1. the reaction SiH2OC(CH3)(CHC(CH3)(O))* → acac* + SiH2* on Si-terminated NiSi2(111), acac: acetylacetonate: rev-vdW-DF2 (remark: not checked against measurements) surface reaction energy ΔE, each adsorbate in its own cell 0.63 eV
2. polar Pca2₁ phase of HfO2 doped with N on 3.12% of anion sites and compensated by vacancies on 1.56% of O sites, zero stress, Hf32O61N2 supercell, homogeneous switching with the polar and spacer layers exchanging roles: PBEsol (remark: the same calculation in r2SCAN+rVV10 missed its lab check; another path to the same state is lower; real films switch at far lower fields) E_c (intrinsic, max. path slope, forward) 18.0 MV/cm, intrinsic coercive field from the maximum slope of the switching path, backward 13.6 MV/cm
3. Si0.5Ge0.5(100)-(2×1):H (one H per dimer atom), etch step (*Ge)2(*GeH)Si(OH) + H2O(g) + H2O(g) → (*Ge)2Si(OH)2 + *GeH2 + H2O(g) (H2O breaking the Si-Ge dimer bond, with a second H2O as the proton's relay), cleavage of the 2.46 Å bond of the Si initially coordinated by O at 1.66 Å and Ge at 2.39, 2.39 and 2.46 Å, cell area 1.22 nm²: r²SCAN+rVV10 (remark: its k-points omit Γ, so the gap may be too wide; one random arrangement of the alloy) slab HOMO energy vs. vacuum before the reaction step -4.91 eV, LUMO level of the slab before the etch step (E_vac = 0) -3.27 eV, position of the slab's highest occupied electronic level after the step and loss of any gaseous product (vacuum level set to zero) -4.93 eV
4. gaseous SnFBr3, name: tribromofluorotin: r²SCAN-D4//ωB97X-D3(BJ) (remark: not checked against measurements) IP_vert 10.54 eV, adiabatic IP 10.43 eV, EA_v 1.59 eV, adiabatic EA 2.77 eV, VDE (anion) 3.49 eV
5. Ru(0001)-(2×2)-O (0.25 ML, hcp sites), tetrakis(dimethylamido)hafnium adsorbed, 1.01 nm² supercell: r²SCAN+rVV10 (remark: crowded by its periodic images) closest Hf···O contact, Hf of the molecule to O of the surface 2.18 Å, closest Hf···Ru contact, Hf of the molecule to Ru of the surface 2.84 Å, closest N···Ru contact, N of the molecule to Ru of the surface 2.25 Å, maximum fractional increase in the molecule's Hf-N bond length upon adsorption 17 %, sum of the Bader net atomic charges over the adsorbed molecule 0.32 e
6. mixed-dimer (2×4) reconstruction of clean GaP(001), reaction PH3(g) → PH2* + H* (dissociative adsorption; PH2 goes to the Ga atom and H to the P atom) at the two atoms of one dimer (bare Ga and bare P), 2.36 nm² surface cell: transition-state theory on rev-vdW-DF2//r²SCAN+rVV10 (remark: r2SCAN+rVV10 missed its lab check on barriers) log₁₀ of the rate of crossing the barrier from the gas, per free site, in s⁻¹, at p = 1 Torr and T = 400 °C -0.1, log₁₀ of the rate of crossing the barrier from the gas, per free site, in s⁻¹, at p = 1 Torr and T = 550 °C 0.4, log₁₀ of the rate of crossing the barrier from the gas, per free site, in s⁻¹, at p = 1 Torr and T = 700 °C 0.9, log₁₀ of the first-order rate constant for reaction from the adsorbed state, in s⁻¹, at 400 °C 6.1, log₁₀ of the first-order rate constant for reaction from the adsorbed state, in s⁻¹, at 550 °C 7.3, log₁₀ of the first-order rate constant for reaction from the adsorbed state, in s⁻¹, at 700 °C 8.1
7. polar orthorhombic Hf0.75Zr0.25O2 (S.G. 29, Pca21), 1.56% O site vacancies, uncompensated, zero external stress, random alloy modelled by one Hf24Zr8O63 SQS: HSE06 (remark: not checked against measurements) average clamped static dielectric constant 21.7, mean electronic dielectric constant 4.65, static dielectric constant along the long a axis at fixed strain 19.0, clamped static relative permittivity along b 23.4, static relative permittivity ε_r along the polar c-axis at constant strain 22.6
8. surface reaction CH3CH2OH_ads → CH3CH2O_ads + H_ads on Mo(110) with 5.3 × 10¹⁴ cm⁻² of preadsorbed Br, surface cell area 1.12 nm²: harmonic transition-state theory on rev-vdW-DF2 (remark: this method missed its lab check on clean surfaces' barriers; the layer rearranges into a higher form than its reference, and a lower one may exist; any barrier to entering the layer is left out) log10 of the reactive uptake coefficient at 300 °C, excluding site blocking by the layer -0.8
9. insertion AlCl3(g) + SiCl2(g) → Al(SiCl3)Cl2(g): collision-limit rate theory on PBE0-D3(BJ)//ωB97X-D3(BJ) (remark: the same calculation in ωB97M-V missed its lab check on rates; no saddle was found, and the real rate may be far lower; may be far slower at low pressure) log10 of an upper limit on the rate constant (cm³ molecule⁻¹ s⁻¹) at 100 °C in the high-pressure limit -9.5, log10 of an upper limit on the rate constant (cm³ molecule⁻¹ s⁻¹) at 200 °C in the high-pressure limit -9.5, log10 of an upper limit on the rate constant (cm³ molecule⁻¹ s⁻¹) at 300 °C in the high-pressure limit -9.4, log10 of an upper limit on the rate constant (cm³ molecule⁻¹ s⁻¹) at 400 °C in the high-pressure limit -9.4
10. Ca + Pd system (two neutral atoms in free space), lowest unrestricted SCF solution located: scalar-relativistic r²SCAN net number of unpaired spins at a separation of 0.25 Å 0.00, net number of unpaired spins at a separation of 0.3 Å 0.00, net number of unpaired spins at a separation of 0.35 Å 2, net number of unpaired spins at a separation of 0.5 Å 2, net number of unpaired spins at a separation of 0.6 Å 2, net number of unpaired spins at a separation of 0.7 Å 0.00
11. the aqueous cleavage of the Ti-N bond of Ti(OH)3-NH2 (a cluster model of the oxidised surface of a nitride of Ti) by H3PO4, 3 further explicit waters, etchant at 1 mol/L, a path on which the metal first binds the new group: ωB97M-V/SMD//B3LYP-D4 (remark: this method missed its lab check; the metal has fewer neighbors than in many solids, so may react far more easily than its film; the metal may hold too few waters; ωB97M-V's barriers on metals are below measured ones) gas-phase electronic contribution to the activation free energy at 25 °C 54.0 kJ/mol, continuum solvation component of the Gibbs free energy barrier at 25 °C 2.8 kJ/mol, zero-point correction to the Gibbs free energy barrier at 25 °C -11.6 kJ/mol, thermal enthalpy term in the activation free energy at 25 °C 4.0 kJ/mol, contribution of the entropy of activation to ΔG‡ at 25 °C (−TΔS‡) -10.4 kJ/mol
12. a free-standing (001) film of 6 cation layers cut from tetragonal (P42/nmc) ZrO2, indexed on a 3.6 × 3.6 × 5.2 Å cell, at +1.5% biaxial strain, bare: r²SCAN on r²SCAN+rVV10 geometries (remark: not checked against measurements) total energy of the uncleaved crystal at matching strain relative to that of undeformed monoclinic bulk (space group P21/c) 99.9 meV per cation
13. sublimation 1/2 Al2(C7H16NO2)2(Me)4(s) → AlC9H22NO2(g) (C7H16NO2 has SMILES COCCNCC(C)(C)[O-]), molecular solid, space group: P-1, formula units per primitive cell: 2: rev-vdW-DF2 (remark: this method missed its lab check on differences between like compounds; this functional's sublimation energies depend on the pseudopotentials) sublimation energy excluding zero-point and thermal contributions 137.8 kJ/mol, enthalpy of sublimation at 298 K, estimated as the static sublimation energy minus 2RT 132.8 kJ/mol
14. a bilayer of α-In2Se3 (fourfold side up) on α-In2Se3 (fourfold side down) in AbBcA CaBbC stacking, sites lettered from the bottom, anions in capitals: rev-vdW-DF2 (remark: not checked against measurements; sensitive to the choice of valence shells) energy relative to AbBcA BcAaB stacking 20.21 meV per unit cell, interlayer spacing d (between the facing atomic planes) 3.005 Å
15. gaseous Ir(CO)(PF3), name: carbonyl(trifluorophosphine)iridium: PBE0-D3(BJ)//ωB97X-D3(BJ) (remark: not checked against measurements) IP_vert 8.43 eV, adiabatic EA 2.22 eV, VDE (anion) 2.93 eV
16. gas-phase reaction MoF5(NCO) → MoF5 + NCO: ωB97M(2)//PBE0-D3(BJ) (remark: not checked against measurements) bond dissociation enthalpy at 298 K 243.5 kJ/mol
17. amorphous HfO2 with 6.7 OH per nm², reaction [C2H3O2]* + Hf(OtBu)4 → OtBu* + [C2H3O2]Hf(OtBu)3* (Hf(OtBu)4 = tetrakis(tert-butoxo)hafnium) at a full inhibitor layer of acetic acid (bound by AcOH + OH* → C2H3O2* + H2O; 6.7 per nm²), 1.19 nm² cell: r²SCAN+rVV10 (remark: not checked against measurements; one patch of a glass that a learned potential made; other bonds change too) reaction energy from the separated reactants to the adsorbed products 0.79 eV
18. I in place of one Si atom 4.4 Å below the Si-terminated C54-TiSi2(111) surface, axes a < b < c: rev-vdW-DF2 (remark: the clean surface is partly reconstructed) I height above the topmost atoms of the clean surface -4.30 Å, I displacement from the ideal lattice site 0.10 Å, nearest-neighbor I–Ti distance 2.63 Å, nearest-neighbor I–Si distance 2.76 Å, I Bader charge -0.64 e, largest host-lattice atomic displacement u_max 0.38 Å
19. gas-phase oxidative addition Ir(acac)(CO) + N2H4 → Ir(acac)(NH2)2(CO), acac: acetylacetonate: ωB97M-V//ωB97X-D3(BJ) (remark: this method missed its lab check on transition metals' reaction enthalpies) enthalpy change from reactants to products at 298 K -212.5 kJ/mol, Gibbs free energy of the products relative to the reactants at 100 °C and 1 bar -148.3 kJ/mol, Gibbs free energy of the products relative to the reactants at 200 °C and 1 bar -131.2 kJ/mol, Gibbs free energy of the products relative to the reactants at 300 °C and 1 bar -114.5 kJ/mol, Gibbs free energy of the products relative to the reactants at 400 °C and 1 bar -98.0 kJ/mol
20. bare Co(0001) surface, surface Co atom (bonded to 9 Co, and to Mo of the adsorbate; 0.1 Å below the adsorbate-free surface's top heavy atom) beside the adsorbed product of the step MoO2Cl* → MoO2* + Cl* (earlier: MoO2Cl2 dissociates at its bond to Cl), adsorbate coverage of 1.19 per nm²: RPBE ΔSCF on r²SCAN+rVV10 geometries (remark: its lab check passed, but had no case like this; its calibration, in a metal, may not carry over; the product may have lower forms; about the mean of a spin-split line) cobalt 2p3/2 electron binding energy below the Fermi level after calibration against a single experimental peak 778.40 eV
21. Pca2₁ ZrO2 with 6.25% Be on cation sites, compensated by vacancies on 3.12% of O sites, unstressed, one Zr30Be2O62 special quasi-random structure, single-domain, long axis labelled 1, positive 3 along the polarization relative to the fluorite parent phase: PBEsol (remark: not checked against measurements) piezoelectric modulus d33 -1.2 pm/V, piezoelectric modulus d31 -1.9 pm/V, piezoelectric modulus d32 -2.5 pm/V, piezoelectric modulus d15 -2.4 pm/V, piezoelectric modulus d24 9.2 pm/V, piezoelectric strain coefficient d33,f of a laterally clamped film, along c -2.67 pm/V
22. pristine RuAl(110), Cl atom (bonded to Mo, and to Ru of the surface) of intact adsorbed MoO2Cl2, adsorbate coverage of 1.00 per nm²: r²SCAN ΔSCF on r²SCAN+rVV10 geometries (remark: not checked against measurements; partly dissociated, with a bond stretched by over 18%; at best metastable, as a reacted form is lower) Cl 2p3/2 CLS vs. Mo-bonded Cl in gas-phase MoO2Cl2 (WF of the adsorbate-free surface added) -2.90 eV, Cl 2p3/2 initial-state shift vs. Mo-bound Cl in MoO2Cl2(g), adsorbate-free surface work function added -0.20 eV, Cl 2p3/2 final-state shift (screening part only) vs. Mo-bonded Cl in MoO2Cl2(g), after adding the adsorbate-free surface work function -2.70 eV
23. polar orthorhombic (Pca21) HfO2 with Ti on 6.25% of the cation sites, (001) film at -2% biaxial strain, one quasi-random Hf30Ti2O64 cell, uniform polarization reversal through the tetragonal structure: PBEsol (remark: the same calculation in r2SCAN+rVV10 missed its lab check; real films switch at far lower fields) E_c (intrinsic, max. path slope, forward) 20.0 MV/cm, intrinsic coercive field from the maximum slope of the switching path, backward 20.2 MV/cm
24. e + Zn(O2CH) → Zn+ + O2CH- + e (ion-pair production, gas phase): ωB97M-V//ωB97X-D3(BJ) (remark: not checked against measurements) minimum energy thermochemically required for the reaction at 0 K 8.10 eV
25. bare α-Al2O3(0001) slab, ordered monolayer of the carboxylic acid C12H24O3 (R-COOH → RCOO* + H*, R = 11-hydroxyundecyl, H* on a surface anion): optB88-vdW on rev-vdW-DF2 geometries (remark: this kind of calculation missed its lab check) surface coverage that minimizes the energy per molecule (out of 2.56, 3.41 and 5.11) 3.41 molecules/nm²
26. single Ru_Si defect 4.2 Å beneath the Si-terminated TaSi2(10-12) surface: rev-vdW-DF2 Ru height above the topmost atoms of the clean surface -3.93 Å, Ru displacement from the ideal lattice site 0.22 Å, nearest-neighbor Ru–Si distance 2.47 Å, nearest-neighbor Ru–Ta distance 2.59 Å, Ru Bader charge -0.78 e, largest host-lattice atomic displacement u_max 0.23 Å
27. CH3N(CH3)CH2C(CH2)O* + O* → CH3N(CH2)CH2C(CH2)O* + OH* step on the (111) surface of Cu: rev-vdW-DF2 (remark: this method missed its lab check) ΔE‡ from the separately adsorbed reactants 1.08 eV
28. amorphous In-Ga-Zn oxide (In:Ga:Zn = 1:1:2), Zn atom (neighbours O at 1.91, 1.94, 1.97 and 2.05 Å; nearest metal Zn at 3.20 Å; 2.34 Å from the defect) at interstitial H (charge 0; as H on metal; nearest metals Zn at 1.7 Å, Ga at 2.0 Å, Zn at 2.3 Å, Ga at 2.5 Å and Ga at 3.4 Å): LAK on r²SCAN geometries (remark: a learned potential made the glass; the structure isn't a minimum in HSE06; this form is never the stable one in HSE06) site-projected s spin magnetisation (PAW sphere) -0.003 electrons, p-orbital spin population in the atom's PAW sphere -0.004 electrons, d-orbital spin population in the atom's PAW sphere 0.002 electrons
29. one added water molecule (whole or as two hydroxyls) in amorphous In-Ga-Zn oxide (In:Ga:Zn = 3:1:1), at a site beside a void where it rests at charge 0 as two hydroxyls, with O bonded to In at 2.18 Å, In at 2.25 Å, In at 2.27 Å, and O bonded to In at 2.20 Å, In at 2.21 Å: HSE06 (relaxed in HSE06) (remark: a learned potential made the glass; not checked against measurements, and a related check on crystals missed; one site in one model) energy difference ΔE (two hydroxyls minus intact molecule) -0.33 eV
30. reaction Al(CH3CH(CH2)CH3)(N(CH3)2)* → Al(N(CH3)2)* + CH3CH(CH2)CH3* on Al/Sc-terminated Al3Sc(111): optB88-vdW//rev-vdW-DF2 (remark: the same calculation in rev-vdW-DF2 missed its lab check; the barrier may be too low, as DFT didn't follow the whole path) activation energy from the adsorbed reactant 1.42 eV
31. titanium(IV) oxide in P4_2/mnm, tetragonal, cleavage on the (100) plane, tetragonal rutile structure, split between adjacent oxygen planes spaced 0.50 Å apart: r2SCAN dangling-bond density of the as-cut surface 14.7 per nm², longitudinal elastic constant normal to the plane 291 GPa
32. gas-phase dissociative electron attachment e⁻ + RuCpMe(CO)2 → RuMe(CO)2⁻ + Cp: B2GP-PLYP-D3(BJ)//ωB97X-D3(BJ) (remark: not checked against measurements) minimum energy thermochemically required for the reaction at 0 K 2.21 eV